4H-silicon carbide (space group P6₃mc), F-on-C substitution adjacent to a vanadium-on-Si substitution, 4H polytype, charge +1, spin 3/2, on the hexagonal site of C and the quasi-cubic site of Si, about C1 symmetry, nucleus: Si with 4 C at 1.85 to 1.89 Å, 3.08 Å from the atom with the most spin | r²SCAN on HSE06 geometries (remark: this charge is never the stable one; a state with opposed spins is lower; the ground state is unsure) | net spin within the atom's Voronoi cell 0.020 electrons
monoclinic hafnium oxide, Nb–Sn complex (Nb_Hf–Sn_Hf), charge -2, spin 1/2, about C1 symmetry, nucleus: Hf with 7 O at 2.06 to 2.26 Å, 3.42 Å from the atom with the most spin | PBEsol on HSE06 geometries | net spin within the atom's Voronoi cell 0.012 electrons
ordered Hf₀.₅Zr₀.₅O₂ (space group Pc), C–Ti complex (C_O–Ti_Hf), polar orthorhombic phase, Hf and Zr in alternate (001) planes, charge +1, spin 1/2, on the O site with 2 Hf and 1 Zr at a mean 2.11 Å, about C1 symmetry, nucleus: Zr with 6 O at 2.03 to 2.28 Å and 1 C at 2.59 Å, 2.59 Å from the atom with the most spin | DD-PBE0 on HSE06 geometries (remark: this charge is never the stable one) | net spin within the atom's Voronoi cell 0.087 electrons